Simulation summary

Crystal	Space group	Case	Method	Theoretical VBM–CBM gap [eV]
monoclinic PtP2SnSe6	C2	two-dimensional (2D) nanosheet, 2 layers	GGA-PBE	0.8